DFT (r2SCAN) run on ScNiZn in Cmcm finished: reflectance (450 nm) = 50 %, reflectance (550 nm) = 49 %, reflectance (633 nm) = 53 %, reflectance (650 nm) = 55 %
DFT (r2SCAN) run on ZrW6Mo5 in Immm, No. 71 finished: reflectance (450 nm) = 56 %, reflectance (550 nm) = 56 %, reflectance (633 nm) = 59 %, reflectance (650 nm) = 59 %
r²SCAN+rVV10 run on CsIn2Bi2 in I4/mmm finished: reflectance (450 nm) = 45 %, reflectance (550 nm) = 45 %, reflectance (633 nm) = 45 %, reflectance (650 nm) = 45 %
DFT (r2SCAN) run on TiPd9Zn2 in P4/mmm, No. 123 finished: reflectance (450 nm) = 58 %, reflectance (550 nm) = 69 %, reflectance (633 nm) = 68 %, reflectance (650 nm) = 67 %